formula & space group & system & method & remark & result \\
\hline
Be26BiSe27(110) & F-43m & - & DFT (r2SCAN) & - & surface energy per unit area 0.38 J/m2 \\
InZnGd & P63/mmc & - & DFT (r2SCAN) & - & net spin moment 2.51 Bohr magnetons per atom \\
CuPbAsO4 & P-1 & - & r2SCAN+rVV10 & - & density 6.61 g cm⁻³; formation energy ΔEcp relative to the most competing phases 16 meV/atom; E_coh 4.36 eV per atom \\
Zn2CaF6(010) & Pbcn & - & DFT (r2SCAN) & - & surface energy per unit area 0.65 J/m2 \\
NbScSi & P4/nmm & - & DFT (r2SCAN) & the magnetic order is undecided & largest site-resolved magnetic moment 0.25 μ_B; net magnetization 0.12 T; absolute value of the spin polarization at EF 16 %; E(lowest non-FM order) − E(FM) 3 meV per magnetic atom \\
HfSc5N5 & C2/m & neutral point defect V(N), N-rich regime & DFT (r2SCAN) & - & formation energy E_f 4.42 eV \\
PtCuAsS2(010) & Cmc21 & - & the study of adsorption in HSE06+D4 (starting from r2SCAN's structures) & at this coverage & H* adsorption energy ΔE_ads (hybrid DFT, HSE06+D4) 0.56 eV; hydrogen adsorption energy minus sulfur adsorption energy using HSE06 with the D4 dispersion correction -0.06 eV \\
TaLiTeO6 & R3 & - & DFT (PBEsol) & - & average volume per atom 11.4 Å3/atom \\
V3Ba2O9 & P21 & - & r2SCAN+U & - & net spin moment 0.00 Bohr magnetons per atom \\
CuV2Te4 & Pm & - & DFT (r2SCAN) & - & modulus of elasticity in shear 23 GPa; tensile modulus 61 GPa \\
Al2MnGe(010) & Cmcm & - & DFT (r2SCAN) & - & work function φ 4.09 eV \\
Nb8Co8HgSr15O48(001) & I-4 & spin polarisation off & r2SCAN+U & - & surface energy per unit area 1.33 J/m2 \\
ZnPd16Si15 & Cm & - & DFT (r2SCAN) & - & density 7.70 g cm⁻³; formation energy ΔEcp relative to the most competing phases -4 meV/atom; E_coh 4.81 eV per atom; density of states at the Fermi level 0.24 per eV per atom \\
ZnPdMg(041) & Cmcm & - & DFT (r2SCAN) & - & work function φ 3.95 eV \\
Nb3Zr15LiC15 & C2/m & spin polarisation off & DFT (r2SCAN) & - & ΔEf -0.75 eV per atom \\
orthorhombic perovskite InBiO3 & Pna21 & - & DFT (r2SCAN) & with spin-orbit coupling & formation energy ΔEcp relative to the most competing phases 33 meV/atom \\